Simulation summary

Ta4CN (C2/m) by PBEsol (remark: without LO-TO splitting) => highest phonon wavenumber at q = 0 (without LO–TO splitting) 681 1/cm
V$_{2}$Sn (No. 139), (100)-oriented surface, 8.1 Å film by LDA => calculated band gap E$_{g}$ 0.00 eV
Cd$_{2}$Zn$_{3}$S$_{4}$Se (No. 44) by MACE-MPA-0+D3(BJ) (machine-learned potential) => bulk modulus 67 GPa
gamma-SrRh$_{2}$As$_{2}$, (100)-oriented surface, 4.0 Å film by PBEsol => electronic density of states near the Fermi level (within about 0.2 eV) 1.048 states/eV per atom
Hf$_{4}$Ir$_{3}$Cu (No. 139), $\mathrm{Zr_{Hf}}$, 12.5% Zr by r2SCAN => electronic density of states near the Fermi level (within about 0.4 eV) 0.555 states/eV per atom
Nb$_{5}$Au (No. 65), (100)-oriented surface, 9.2 Å film by r2SCAN => E$_{surf}$ 2.21 J/m²
NbPt$_{6}$Ni$_{2}$ (No. 12) by PBEsol => electronic density of states near the Fermi level (within about 0.2 eV) 0.960 states/eV per atom
TiCo$_{5}$Al$_{4}$ (No. 123), $\mathrm{Ti_{Al}}$ (q = 0) (next to 5 Al, 8 Co and 1 Ti), 40-atom cell, from the pure elements by PBEsol => formation enthalpy 0.27 eV
MgZnSi$_{2}$O$_{6}$ (No. 15) by HISS => calculated band gap E$_{g}$ 6.99 eV
TiRu$_{3}$RhAl$_{3}$ (No. 99), (110)-oriented surface, 8.5 Å film by HSE06 (remark: doubtful: it includes the strain energy of another functional's geometry) => E$_{surf}$ 2.55 J/m²
Rh$_{3}$CuAl$_{2}$ (No. 123), $\mathrm{V_{Cu}}$ (q = 0), 24-atom cell by HLE17 => electronic density of states near the Fermi level (within about 0.4 eV) 0.507 states/eV per atom
baddeleyite-type TiO2 (P21/c), Mg substituting for Ti, 1 in 8 by r2SCAN+D3(BJ) => substitutional energy 6.38 eV